First-principles data

Crystal, Space group, Method, Remark, Result
YPd₂Ge, "Pnma, #62", r²SCAN, -, elastic constant C44 37.3 GPa; elastic constant C55 55.3 GPa; elastic constant C66 51.4 GPa
KYMgBr6, P-31c, r2SCAN + spin-orbit coupling, -, VB spin splitting 0.00 meV; valence-band spin-splitting coefficient α 0.00 eV Å; conduction band spin-splitting energy 0.00 meV; CB spin-splitting coefficient α 0.00 eV Å
Ti₅VC₆, "C2/m, #12", r²SCAN, -, interband part of Im ε(ω) at a photon energy of 0.5 eV 18; interband part of Im ε(ω) at a photon energy of 0.75 eV 11; interband part of Im ε(ω) at a photon energy of 1 eV 11; interband part of Im ε(ω) at a photon energy of 1.25 eV 13; interband part of Im ε(ω) at a photon energy of 1.5 eV 17; interband part of Im ε(ω) at a photon energy of 2 eV 19
Rb4SiTe4, P42/nmc, r2SCAN+rVV10, -, effective mass of holes in the a–b plane 4.0 mₑ; hole eff. mass (c direction) 18 mₑ
ScMnFeB₂, "I4̄m2, #119", r²SCAN, -, B 2p electron count per atom (filled states) 2.7; occupied B 2p band centre relative to EF -3.38 eV
C₈H₁₅N₃O₃S, "P1̄, #2", r2SCAN+rVV10, -, N 2p electron count per atom (filled states) 3.1; N 2p-band center vs. VBM (occupied states) -6.91 eV; S 3p electron count per atom (filled states) 3.8; S 3p-band center vs. VBM (occupied states) -3.90 eV
Mg₇Sn₅, "C2/m, #12", r²SCAN, -, enthalpy of formation -0.09 eV atom⁻¹
Hf3Zr3CuSb2, P-62m, r²SCAN, "metallic, and in good metals electrons carry most of the heat", ratio of bulk to shear moduli (K/G) 1.71; compressional wave velocity 4.78 km/s; shear-wave speed cs 2.74 km/s; average elastic wave velocity vm 3.04 km/s; Debye temperature (ΘD) 327 K; minimum lattice thermal conductivity κ_min 0.75 W/(m·K)